Computed values

r2SCAN+rVV10 predicts that CF$_2$ adsorbed on hydroxylated m-ZrO$_2$(001), 7.5 bridging OH nm⁻² (not dissociated, surface concentration 0.93E14 cm-2) (remark: at best metastable, as a reacted form is lower in r2SCAN+rVV10) has a length of the shortest adsorbate-to-surface C-Zr bond of 2.26 Å, a length of the shortest adsorbate-to-surface C-O bond of 1.39 Å, a shortest O-H···F hydrogen bond length, from surface H to acceptor F of 1.67 Å and a largest change in C-F bond length on adsorption of 0.096 Å.

rev-vdW-DF2 gives CH2N adsorbed on Al-terminated D023-ZrAl3(110) a d(C_ads–Zr_surf), shortest of 2.54 Å, a d(N_ads–Al_surf), shortest of 1.90 Å, a d(N_ads–Zr_surf), shortest of 2.37 Å, a r(C–H) within the adsorbate of 1.10 Å and a r(C–N) within the adsorbate of 1.40 Å.